First-principles data

DFT-PBEsol run on In3GaAl4N2P6 (Cm) finished: formation energy per atom = -0.24 eV per atom
LAK run on TiGaO₃ (R3c) (remark: doubtful: it includes the strain energy of another functional's geometry) finished: formation energy per atom = -2.58 eV per atom
DFT-PBEsol run on Ba₂Ca₂P₂O (I4/mmm) finished: formation energy per atom = -1.72 eV per atom
DFT-HSE06 run on Rb2AsOF5 (I4mm) finished: formation energy per atom = -2.43 eV per atom